First-principles data

Task: estimate the GGA-PBEsol result for B19 WIr [Pmma] (+1.5% biaxial strain in the (100) plane, other dimensions held).
Answer: minimum optical phonon frequency ω$_{min}$ at the Γ point (imaginary modes negative) 96.76 cm⁻¹

Q: What does WC give for tetragonal SrPd$_2$P$_4$ [I4/mmm, tetragonal]?
A: The volume is 19 A^3/atom.

Q: What does HSE06 hybrid DFT give for orthorhombic ordered AlAs$_{0.75}$Sb$_{0.25}$ [Pmm2, orthorhombic] (-0.5% equibiaxial strain in (001))?
A: The calculated lowest direct band-gap energy E$_{dir}$ is 1.500 eV.

Task: estimate the AM05 result for monoclinic CaTaNbO$_6$ [Cm, monoclinic] (remark: doubtful).
Answer: harmonic average of the effective mass of holes over crystal directions 1.404 m₀

Task: estimate the GW (G0W0 from r2SCAN) result for trigonal ordered SbSeBr$_{0.25}$Cl$_{0.75}$ [P3m1, trigonal] (under uniaxial strain of -3.6% in the [1-100] direction, other dimensions fixed).
Answer: calculated lowest direct band-gap energy E$_{dir}$ 1.545 eV

Task: estimate the PET-MAD-S 1.6 (machine-learned potential) result for rhombohedral Hf$_2$CTe [R-3m, rhombohedral].
Answer: formation energy per atom -0.9 eV atom⁻¹

Q: What does HSE12s give for orthorhombic ordered Zn$_{0.5}$Cd$_{0.5}$S$_{0.25}$Se$_{0.5}$Te$_{0.25}$ [Amm2, orthorhombic]?
A: The calculated band gap E$_g$ is 1.5 eV.

Q: What does GGA-PBEsol give for monoclinic yttrium hafnate [C2/m, monoclinic]?
A: The minimum optical phonon frequency ω$_{min}$ at the Γ point (imaginary modes negative) is 62.06 cm⁻¹.

Task: estimate the vdW-DF3-opt2 result for hexagonal Ba$_2$LiAuAs$_2$ [P-6m2, hexagonal] (biaxially strained by +2% in the (10-10) plane, cell otherwise fixed).
Answer: calculated band gap E$_g$ 0.0 eV

Q: What does GLLB-SC give for trigonal MgHg$_2$Zn$_3$Te$_6$ [P3m1, trigonal]?
A: The electron effective mass is 0.06 m₀.

Task: estimate the SevenNet-0+D3(BJ) (machine-learned potential) result for tetragonal lithium metathioborate [I-42d, tetragonal].
Answer: elastic stiffness c44 33.47 GPa, isotropic Poisson ratio (VRH) 0.351, polycrystalline longitudinal sound velocity 6.301 km s⁻¹, shear sound speed (polycrystalline) 3.019 km s⁻¹ and Debye temperature (elastic) 413.6 K

Q: What does GGA-PBEsol give for ZnSn4SeTe4 [I4mm] (remark: without LO-TO splitting)?
A: The highest optical phonon frequency at Γ is 140 cm⁻¹.

Q: What does HSE06 hybrid DFT give for tetragonal TiGeO$_4$ [I-4m2, tetragonal] (at the lattice parameters of TiSnO$_4$)?
A: The calculated band gap E$_g$ is 3.8 eV.

Task: estimate the GGA-PBEsol result for rhombohedral PbMnF$_6$ [R-3, rhombohedral] (remark: without LO-TO splitting).
Answer: highest optical phonon frequency at Γ 587 cm⁻¹

Q: What does rMS-RPBEl give for rhombohedral ordered ReSTe$_{0.75}$Se$_{0.25}$ [R3m, rhombohedral] (-0.5% equibiaxial strain in (0001)) (remark: doubtful: the gap is so narrow that the bands may be crossed or inverted)?
A: The calculated band gap E$_g$ is 0.0 eV.

Q: What does GGA-PBEsol give for rhombohedral Zr$_2$CO [R-3m, rhombohedral] (at the lattice parameters of Zr$_2$CN)?
A: The calculated band gap E$_g$ is 0.0 eV.

Q: What does r2SCAN meta-GGA give for hexagonal Mg$_2$Mn$_3$O$_8$ [P6$_3$mc, hexagonal]?
A: The formation energy per atom is -2.3 eV atom⁻¹.

Task: estimate the SevenNet-0+D3(BJ) (machine-learned potential) result for monoclinic Sr$_2$CAs$_2$ClBr [Cm, monoclinic] (under uniaxial strain of -1.5% in the [010] direction, other dimensions fixed) (remark: doubtful: it relaxed to a cell whose proportions differ from the given one's by over 8%).
Answer: E$_{strain}$ 0.382 meV/atom and applied uniaxial stress (σ > 0 for tension) -0.304 GPa

Task: estimate the PBEsol+DMFT result for S2 Se2 V1 W1 [#187].
Answer: largest long-lived d-shell local moment in the paramagnetic state 0.536 μB, largest unscreened (instantaneous) d-shell local moment 1.859 μB and mass enhancement m*/m 1.522

Q: What does DFT-LDA give for orthorhombic RbO$_2$Cl [Cmcm, orthorhombic] (-0.5% equibiaxial strain in (001))?
A: The volume is 18 A^3/atom.

Task: estimate the EV93 result for monoclinic ordered AuGaSe$_{1.5}$Te$_{0.5}$ [C2, monoclinic].
Answer: calculated band gap E$_g$ 0.5 eV

Task: estimate the GGA-PBEsol result for rhombohedral ordered Mg$_{0.75}$Zn$_{0.25}$O [R-3m, rhombohedral].
Answer: volume 9 A^3/atom

Q: What does r2SCAN meta-GGA give for WRu2Cu [Ama2]?
A: The mass density is 13.73 g cm⁻³, the mean NN distance is 2.588 Å, the unit-cell edge length a is 4.359 Å, the unit-cell edge length b is 9.467 Å, the c is 5.270 Å and the ⟨d$_{NN}$⟩ (Cu site, 12-fold coordination) is 2.670 Å.

Task: estimate the HSE06 hybrid DFT result for LuWO4 [Cmmm] (remark: doubtful: a missing or small moment may come from starting with too little spin, or none).
Answer: density of states within about 0.2 eV of the Fermi energy 0.356 states/eV per atom